DFT results

When Mn3Ni (space group #223) is calculated with r²SCAN, the density of states within about 0.2 eV of the Fermi level is 1.216 states/eV per atom.
When AlBiS (space group #36) (-3% (001) biaxial strain, out-of-plane dimension fixed) is calculated with PBEsol, the density of states within about 0.2 eV of the Fermi level is 0.125 states/eV per atom and the mean in-plane stress, positive in tension is -3.521 GPa.
We ran r²SCAN on Cu3AuPd6 (space group C2) (remark: doubtful: the average over energy may be far from the value at the Fermi level itself, and can even change the other way) and found that its density of states within about 0.2 eV of the Fermi level is 0.917 states/eV per atom.
When MnFePt2Ni4 (space group Pmm2) (+1.6% biaxial strain in the (001) plane, other dimensions held) is calculated with BEEF-vdW, the density of states within about 0.2 eV of the Fermi level is 0.721 states/eV per atom, the spin polarisation near the Fermi level is -38.70 % and the largest spin moment on one atom is 3.515 μB.
We ran PBEsol on Sc2Zn5Ga (space group Amm2) and found that its density of states within about 0.2 eV of the Fermi level is 0.453 states/eV per atom.
We ran PBEsol on VW2Si6 (space group Immm) (+1.6% uniaxial strain along [100], other dimensions held) and found that its density of states within about 0.2 eV of the Fermi level is 0.303 states/eV per atom, its energy relative to the unstrained cell is 3.536 meV/atom and its uniaxial stress, positive in tension is 5.472 GPa.
When AlB2-type titanium diboride (+3.6% uniaxial deformation along [11-20]) is calculated with rSCAN, the density of states within about 0.2 eV of the Fermi level is 0.130 states/eV per atom.
We ran HSE06 on Hg2PbBi5 (space group #8) and found that its density of states within about 0.2 eV of the Fermi level is 0.396 states/eV per atom.